DFT results

low-density a-InGaZnO4 model with ρ = 5.53 g·cm⁻³, O atom (bonded to 2 Ga and 1 Zn; 3.40 Å from the defect) at an O vacancy holding one H (charge +1; as H on metal; the missing O was bonded to 3 In and 1 Zn; nearest metals In at 1.8 Å, In at 2.5 Å, In at 2.8 Å, In at 2.9 Å and Zn at 3.0 Å) | HSE06 on r2SCAN geometries (remark: such values missed their lab check; a learned potential made the glass) | NQCC C_Q for ¹⁷O: 4.95 MHz